Task: estimate the PBEsol result for hexagonal Sc2InN in P6_3/mmc.
Answer: energy of formation -1.29 eV per atom

Q: What does r2SCAN give for rhombohedral MgZnIn4O8 in R3m?
A: The energy of formation is -1.94 eV per atom.

Q: What does r2SCAN+SOC give for chalcopyrite GaAlAs2 in I-42d (remark: doubtful: it includes the strain energy of another functional's geometry)?
A: The energy of formation is -0.54 eV per atom.

Task: estimate the PET-OMat-S+D3(BJ) (machine-learned potential) result for monoclinic HgIn2PbI4 in C2/m.
Answer: energy of formation -0.68 eV per atom

Task: estimate the HSE06 result for monoclinic La3BiIn4O12 in Pm.
Answer: energy of formation -2.33 eV per atom

Task: estimate the HSE06 result for monoclinic In2B4SbAs5 in Cm (remark: doubtful: it includes the strain energy of another functional's geometry).
Answer: energy of formation 0.16 eV per atom

Task: estimate the r2SCAN result for MgZn3Hf4N8 in C2.
Answer: energy of formation -1.26 eV per atom

Task: estimate the r2SCAN result for Y3C2 in R-3m.
Answer: energy of formation -0.49 eV per atom